- the transition state of the gas-phase protolysis SiBr3OCH3 + CH3OH → SiBr2(OCH3)2 + HBr, singlet path: ωB97X-D3(BJ) Si-Br distance (breaking bond) 2.71 Å, Si-Br Mayer bond order (breaking bond) 0.55, H-O distance (breaking bond) 1.03 Å, H-O Mayer bond order (breaking bond) 0.73, Si-O distance (forming bond) 1.80 Å, Si-O Mayer bond order (forming bond) 0.80